Task: estimate the r²SCAN+rVV10 result for a surface Si atom (bonded to 2 Si and 4 Ti, and to S of the adsorbate; level with the adsorbate-free surface's top heavy atom) beside intact adsorbed SO2 on clean C54 TiSi2(001) surface (surface coverage 0.64 nm⁻²) (remark: the thin slab distorts; the surface is metastable, as it has a lower form; at best metastable, as a reacted form is lower).
Answer: shortest Si-Si bond distance 2.46 Å, longest Si-Si bond distance 2.51 Å, distance from Si to its nearest bonded Ti neighbour 2.57 Å, largest bond length d(Si–Ti) 2.91 Å and length of the Si-S bond to the adsorbed species 2.34 Å